With r2SCAN+rVV10, we obtain for a free-standing (110) slab of polar orthorhombic (Pca21) Hf0.5Zr0.5O2 with 8 cation layers (polar axis c, Hf and Zr in alternate planes, with 5 H2O taken up on each face per 37 Å² cell) (remark: not checked against measurements; some molecules are loosely bound and turn easily; sensitive to the arrangement of H) a magnitude of the vacuum-level offset between the two faces of 0.00 eV and an IE shift vs. bare film (from bulk Ev, avg. of both faces) of -0.41 eV.